Within PW91, cubic perovskite SrFeO3 (space group Pm-3m) (spins alternating (001) planes) is found to have a density of states within about 0.4 eV of the Fermi level of 0.278 states/eV per atom and a largest spin moment on one atom of 2.889 μB. Measurements on SrFeO3 (cubic perovskite, Pm-3m) find an ordered moment of 2.7 μB (for Fe, 77 K, stoichiometric, helical order).
Ti<sub>4</sub>Ni<sub>3</sub>P<sub>8</sub> (space group No. 115) was studied in GGA-PBEsol, where its density of states within about 0.4 eV of the Fermi level equals 0.455 states/eV per atom.
Hg-1223 (HgBa<sub>2</sub>Ca<sub>2</sub>Cu<sub>3</sub>O<sub>8</sub>) (under biaxial strain of +1% in the (001) plane, other dimensions fixed) was studied in PBE+D3 (remark: doubtful: the average over energy may be far from the value at the Fermi level itself, and can even change the other way), where its density of states within about 0.4 eV of the Fermi level equals 0.150 states/eV per atom.
Ba<sub>4</sub>Sb<sub>3</sub> (space group No. 220) was studied in DFT-LDA (remark: doubtful), where its density of states within about 0.4 eV of the Fermi level equals 0.627 states/eV per atom.